{"compound": "Ni4K2Te3Se", "space_group": "Amm2", "method": "HSE06 hybrid DFT", "calculated band gap [eV]": 0.00}